First-principles data

ordered In0.875Al0.125P (No. 160) by PET-MAD-S 1.6+D3(BJ) (machine-learned potential) => atomic volume 24.7 Å^3/atom